ZrCl4 adsorbed on Ru(0001), with a quarter layer of O in hcp hollows (2×2), coverage 0.99 per nm², intact by rev-vdW-DF2 (remark: not checked against measurements) => ΔE_ads (negative means binding) -2.43 eV
clean copper (111) surface, reaction [C2H5S]* + HfCl4 → Cl* + [C2H5S]HfCl3 at a full inhibitor layer of ethanethiol (bound by EtSH → C2H5S* + ½ H2; 6.1 per nm²), 1.48 nm² surface unit cell by r2SCAN+rVV10 (remark: not checked against measurements) => ΔE_rxn (separated reactants → adsorbed products) 0.63 eV